Calculated properties

SiCl2N(CH3)2* → SiClN(CH3)2* + Cl* on the Si-terminated NiSi2(111) surface / r2SCAN+rVV10//rev-vdW-DF2 (remark: the same calculation in rev-vdW-DF2 missed its lab check) / activation energy from the adsorbed reactant 0.56 eV
gas-phase reaction WCl5 + Si(NH2)4 → W(NHSi(NH2)3)Cl4 + HCl, second reactant: a molecular model of an amino group; surface modeled: silicon nitride / PW6B95-D3(BJ)//ωB97X-D3(BJ) (remark: not checked against measurements; the new group bends back onto the metal, which a surface may not allow; strong spin-orbit coupling is left out) / H(products) − H(reactants) at 298 K -72.0 kJ/mol
the aqueous cleavage of the Si-N bond of Si(NH2)3-NHSiH3 (a cluster model of silicon nitride) by HO2⁻ (keeping its O-O bond), 3 further explicit waters, etchant at 1 mol/L, associative path / PBE0-D3(BJ)/SMD//B3LYP-D4 (remark: this method missed its lab check; in ωB97M-V/SMD it lies below a neighboring minimum, so is no barrier from that side) / ΔG(isolated reactants → TS3) at 25 °C with Si-N bond breaking and H transfer in TS3 45.0 kJ/mol
the gas-phase reaction ScMe3 + H2O → ScMe2(OH) + CH4 / r2SCAN-D4//PBE0-D3(BJ) (remark: not checked against measurements; the reactants first form a complex; the barrier from the reactants' complex may be much higher) / one-step activation enthalpy at 298 K relative to the separated reactants -105.8 kJ/mol